Formula  Space group  Theory  Result  experiment
FeCo4  I4/m, no. 87  HSE  net magnetization 2.24 Bohr magnetons per atom  Fe0.2Co0.8 (alloy): saturation moment per atom 1.95 μB
Sn2GeS2Se4  C2/m  rVV10  formation energy -0.28 eV atom⁻¹  -